Calculated properties

Q: What does rev-vdW-DF2//r²SCAN+rVV10 give for the etch step (*O)2SiF2 + HF(g) + HF(g) → (*O)SiF3 + *OH + HF(g) (HF breaking the Si-O back bond, with a second HF as the proton's relay; once the site has reacted with 1 HF) on α-cristobalite SiO2(101) with a surface F concentration of 4.9 × 10¹⁴ atoms/cm² (1.63 nm² cell) (remark: r2SCAN+rVV10 missed its lab check on barriers)?
A: The activation energy from the adsorbed state is 0.82 eV, the transition-state energy relative to the separated reactants is 0.22 eV and the energy barrier for the back reaction from the adsorbed product complex is 0.65 eV.

Q: What does RPBE//r²SCAN+rVV10 give for the reaction Si2H6(g) + H* → SiH3* + SiH4(g) (exchange with a surface group; the molecule's Si atom gives one of its own H atoms to the leaving group, and takes the surface's) at a surface Si atom on H-covered Si(001)-2×1, strained by −3.0% in its plane (2.22 nm² cell) (remark: not checked against measurements)?
A: The activation energy from the adsorbed state is 1.50 eV, the transition-state energy relative to the separated reactants is 1.93 eV, the reverse barrier height with respect to the products in their adsorbed state is 1.91 eV and the overall reaction barrier, maximum energy rise from any state to a subsequent state, including product desorption is 1.93 eV.